Ca2ZnAs2 [Cmc21]
functional: TASK
TASK-calculated energy separation between the lowest direct gap and the fundamental gap: 0.14 eV

AlAsO4 [P3221]
functional: TASK
TASK-calculated energy separation between the lowest direct gap and the fundamental gap: 0.05 eV

LiGaB2O5 [Ima2]
functional: TASK
TASK-calculated energy separation between the lowest direct gap and the fundamental gap: 0.03 eV

defect chalcopyrite zinc selenogallate
functional: TASK
TASK-calculated energy separation between the lowest direct gap and the fundamental gap: 0.00 eV

SrZnSiS4 [P31]
functional: TASK
TASK-calculated energy separation between the lowest direct gap and the fundamental gap: 0.06 eV

SnSiSe4 [I-4]
functional: TASK
TASK-calculated energy separation between the lowest direct gap and the fundamental gap: 0.16 eV

YSb3Se6 [Pmn2_1]
functional: TASK
TASK-calculated energy separation between the lowest direct gap and the fundamental gap: 0.03 eV

wurtzite magnesium telluride
functional: TASK
TASK-calculated energy separation between the lowest direct gap and the fundamental gap: 0.00 eV

HfZr5N8 [P21/m]
functional: TASK
TASK-calculated energy separation between the lowest direct gap and the fundamental gap: 0.09 eV

indium(II) sulfide [P31m]
functional: TASK
TASK-calculated energy separation between the lowest direct gap and the fundamental gap: 0.11 eV

Ga2AlN3 [Imm2]
functional: TASK
TASK-calculated energy separation between the lowest direct gap and the fundamental gap: 0.00 eV

AgGaGeSe4 [I-4]
functional: TASK
TASK-calculated energy separation between the lowest direct gap and the fundamental gap: 0.08 eV

LiGaAl2O5 [Ima2]
functional: TASK
TASK-calculated energy separation between the lowest direct gap and the fundamental gap: 0.00 eV

GeSi2As3 [P63/mcm]
functional: TASK
TASK-calculated energy separation between the lowest direct gap and the fundamental gap: 0.40 eV

ZnGe2F6 [P-3]
functional: TASK
TASK-calculated energy separation between the lowest direct gap and the fundamental gap: 0.61 eV

BaSr2CaSnSeS4 [P1]
functional: TASK
TASK-calculated energy separation between the lowest direct gap and the fundamental gap: 0.02 eV